Computed values

With DFT (r2SCAN), we obtain for a Zn atom (bonded to 4 O; to 5 O without the defect; 2.42 Å from the defect) at an O vacancy holding two H (charge 0; as two H on metals; the missing O was bonded to 2 In and 2 Zn; nearest metals Zn at 2.1 Å, In at 2.2 Å, Zn at 2.6 Å, In at 3.2 Å and Ga at 3.4 Å) in underdense amorphous InGaZnO4 of density 5.24 g/cm³ (remark: such values missed their lab check; a learned potential made the glass; includes a lasting rearrangement of the glass) a quadrupole coupling C_Q of ⁶⁷Zn of 34.1 MHz and a field-gradient asymmetry η of 0.24.